Simulation summary

compound  space group  system  theory  remark  ε(+3/+1) − E_VBM at ΔV/V = -1.5% (hydrostatic) [eV]  ε(+3/+1) − E_VBM at ΔV/V = +1.5% (hydrostatic) [eV]  thermodynamic transition level +3/+1 above the valence band edge for -2% biaxial strain on (001), in the most stable defect orientation [eV]  thermodynamic transition level +3/+1 above the valence band edge for +2% biaxial strain on (001), in the most stable defect orientation [eV]  (+3/+1) charge transition level above the VBM at -1% strain under uniaxial stress along [110], most favorable defect orientation [eV]  (+3/+1) charge transition level above the VBM at +1% strain under uniaxial stress along [110], most favorable defect orientation [eV]
bixbyite indium sesquioxide  Ia3̄  F-for-O substitution paired with a C-for-O substitution, ground-state structure at each charge state q  HSE  the pair may not be bound; its two charges lie on unlike sites or axes; not checked against measurements  2.327  2.464  2.215  2.447  2.373  2.371